At the PBE level, the (110) surface plane of thortveitite (Sc2Si2O7) (15.2 Å thick film) (remark: doubtful: it includes the strain energy of another functional's geometry) shows an E_surf of 0.80 J/m². According to RPBE, a SnF2(001) slab (P41212, no. 92) (6.4 Å thick film) (remark: doubtful: it includes the strain energy of another functional's geometry) has an E_surf of 0.27 J/m².